First-principles data

Q: What does PBEsol give for HfV5 (space group #65) (lattice fixed to that of NbV5)?
A: The density of electronic states g(E) within roughly 0.2 eV on either side of the Fermi level is 1.653 states/eV per atom, the direction-averaged Drude plasma frequency is 5.615 eV and the direction-averaged ρλ is 5.311 10⁻¹⁶ Ω m².

Q: What does rSCAN give for CdBi2SiN4 (space group #121) (pressure: 10 GPa)?
A: The theoretical electronic band gap is 0.0 eV.

Q: What does BEEF-vdW give for Ba2HfZrO6 (space group #225)?
A: The lowest ω_opt(Γ) (< 0 if imaginary) is 44.45 1/cm.

Q: What does PBEsol give for Cd2Mg2S3Se (space group #160) (remark: without LO-TO splitting)?
A: The ω_max(Γ) is 367 1/cm.

Q: What does PBEsol give for LaInSe2 (space group #166)?
A: The Debye temperature from elastic wave velocities is 198.8 K.

Q: What does r2SCAN+D3(BJ)-ATM give for BiAsS3 (space group Pmn21)?
A: The E_form is -0.3 eV per atom.

Task: estimate the HISS result for γ''-NbNi3 (space group #139).
Answer: lowest ω_opt(Γ) (< 0 if imaginary) 190.1 1/cm

Q: What does Stillinger-Weber (force field) give for ordered Cd0.2Zn0.8Te (space group #44)?
A: The lowest ω_opt(Γ) (< 0 if imaginary) is 46.20 1/cm.

Q: What does PBEsol give for ZnSiO3 (space group R32)?
A: The birefringence n_∥ − n_⊥ relative to the optic axis is -0.054.

Q: What does rev-vdW-DF2 give for Sr2Mo4Si3GeC2 (space group #107) (remark: doubtful: it includes the strain energy of another functional's geometry)?
A: The E_form is -0.3 eV per atom.

Task: estimate the LDA result for germanium monoxide (GeO) (space group #44) (pressure: 2 GPa).
Answer: lowest ω_opt(Γ) (< 0 if imaginary) 129.6 1/cm

Task: estimate the HSE06 result for Mg2Y2LuIn (space group #164) ((0001) biaxial strain, ε_∥ = +1.5%, ε_⊥ = 0).
Answer: lowest ω_opt(Γ) (< 0 if imaginary) 75.89 1/cm